Computed values

AlGa₂InO₆ (space group R3), +3% uniaxial strain along [1-100] by DFT-PBEsol (remark: doubtful) → hole mass (harmonic mean over directions) 1.978 m_e
Zn₂MgSe₃ (space group P3m1) by DFT (LDA) → hole mass (harmonic mean over directions) 0.304 m_e